Q: What does r2SCAN+rVV10 give for an isolated Mo atom on suspended defect-free single-layer h-BN, strained 2% biaxially in tension (at the highest point of the minimum-energy path through the sheet)?
A: The distortion energy of the sheet is 11.80 eV.